Task: estimate the HSE06 hybrid DFT result for Bi substituting for Zr (Bi_{Zr}) in monoclinic ZrO2 (space group P21/c) (charge 0, spin 1/2, about C1 symmetry, nucleus: Zr with 7 O at 2.05 to 2.28 Å, 3.95 Å from the atom with the most spin) (remark: this charge is never the stable one; the isotropic part is numerically unsure by about 3 MHz; the isotropic part lacks core polarization).
Answer: zirconium-91 principal hyperfine coupling (smallest in magnitude) -2.66 MHz, zirconium-91 principal hyperfine coupling (intermediate in magnitude) -3.04 MHz and ⁹¹Zr principal hyperfine coupling constant of largest magnitude -6.87 MHz